First-principles data

According to r²SCAN+rVV10, orthorhombic CoTeI (Pmmn, No. 59) (+2.4% strain applied along the [100] axis) (remark: without LO-TO splitting) has a highest Γ-point phonon frequency of 251 cm^-1.